First-principles data

Q: What does r2SCAN give for O substituting for C in Ti2AlC MAX phase (P63/mmc) (1 in 8)?
A: The DOS within ~0.4 eV of EF is 0.391 states/eV per atom.

Task: estimate the PBEsol result for the IrCuS2 (100) surface (P2/m, No. 10) (d_slab = 17.7 Å).
Answer: CBM depth below vacuum 3.75 eV

Q: What does PBEsol+D3(BJ) give for BiLaO2Te (P2_1/m, No. 11) (remark: doubtful: it includes the strain energy of another functional's geometry)?
A: The E_f is -1.94 eV atom⁻¹.

Task: estimate the r2SCAN+SOC result for the PtMg4Si2 (11-20) surface (R-3m, No. 166) (d_slab = 6.6 Å).
Answer: workfunction 3.95 eV